crystal & space group & system & functional & remark & result \\
\hline
Dy2O3 & Ia-3 & interstitial Zn & G0W0 from r2SCAN + r2SCAN relaxation energies & a lower state may be missing; the host's gap may be too narrow; not converged with the cell's size; not checked against measurements; 4f levels left out & charge-state transition level (2+/0) referenced to the VBM 4.41 eV; charge-state transition level (0/-) referenced to the VBM 5.10 eV \\
low-density amorphous form of SiO2 & - & one H2 molecule, at the migration bottleneck of one glass model, inside a ring with 9 Si and 9 O members, centred 2.32 Å from the nearest atom before gas insertion, tightest contact 2.15 Å from guest H to host O & r2SCAN on r2SCAN+rVV10 geometries & not checked against measurements; the glass is a bond-switching model & activation energy for permeation, from the gas phase to the top of the easiest path through the glass 0.26 eV; bottleneck energy of the easiest diffusion path through the glass, relative to the most stable site 0.30 eV \\
Ru & P63/mmc, #194 & jump of one solute W atom into a neighboring Ru vacancy, migration path of 2.64 Å, initial-to-final site vector (0.33, 0.67, 0.5) in crystal coordinates & r2SCAN + a wind-force scattering model & this method missed its lab check; its sign is often wrong in transition metals & electron-wind parameter K = ρZ_wind for I ∥ jump vector, counted negative when the wind drives the atom along the electron flow 150 μΩ-cm; product of resistivity and wind effective charge number, K, current along the c axis (negative if the atom is pushed with the electrons) 149 μΩ-cm; electron-wind coefficient K, wind effective charge times resistivity, for current perpendicular to c (negative for a force along the electron flow) 153 μΩ-cm \\
alpha-As2Te3 & - & silicon substitutional on arsenic, at the 4i position with 6 Te nearest neighbours, average bond length 2.87 Å, under the growth conditions giving the lowest formation energy, Δμ(Si) = -0.28 eV, Δμ(As) = -0.02 eV vs. the elemental references & r2SCAN+rVV10 with HSE06 band edges & not checked against measurements & ΔEf(q = +1) with the Fermi energy at the VBM 0.20 eV; ΔEf(q = 0) with the Fermi energy at the VBM 0.61 eV; ΔEf(q = -1) with the Fermi energy at the VBM 1.10 eV; formation energy with the Fermi level at midgap 0.58 eV \\
reaction SiH3N(CH3)2* → SiH2N(CH3)2* + H* on Si-terminated ZrSi2(021) (axes c < a < b) & - & - & harmonic transition-state theory on RPBE//rev-vdW-DF2 & DFT didn't follow the whole path; the reactant is unbound in this method, so this means little & log10 k_fwd (s⁻¹) at 200 °C 11.0; log10 k_fwd (s⁻¹) at 300 °C 11.4; log10 k_fwd (s⁻¹) at 400 °C 11.7 \\
bare CoSi2(111), ending in a Si-Co-Si trilayer & - & C atom (in C8H21N2Si; bonded to 2 H, N and C; one of 4 alike) of reacted SiH2(NEt2)2 (split into C8H21N2Si (on Co and Si) and H (on Co)), coverage 0.91 per nm² & r2SCAN ΔSCF on r2SCAN+rVV10 geometries & not checked against measurements; other products may be lower & core-level C 1s binding-energy shift (relative to C bonded to 2 H, N and C in gaseous SiH2(NEt2)2, after adding the adsorbate-free surface's work function) 0.09 eV; initial-state part of the C 1s shift (relative to C bonded to 2 H, N and C in gaseous SiH2(NEt2)2, after adding the adsorbate-free surface's work function) 2.11 eV; final-state (screening) part of the C 1s shift (relative to C bonded to 2 H, N and C in gaseous SiH2(NEt2)2, after adding the adsorbate-free surface's work function) -2.02 eV \\
one K atom on a free-standing pristine MoS2 monolayer with the trigonal prismatic 1H structure & - & at the relaxed adatom position & r2SCAN+rVV10 & this method missed its lab check & out-of-plane distance from the centre plane of the sheet 4.03 Å \\
A-La2O3 & - & tantalum substitutional on lanthanum, Δμi = 0 for all elements, relative to the elemental phases & HSE06 & a hybrid suits this metal reservoir poorly; not checked against measurements & ΔEf(q = -4) with the Fermi energy at the VBM 23.33 eV \\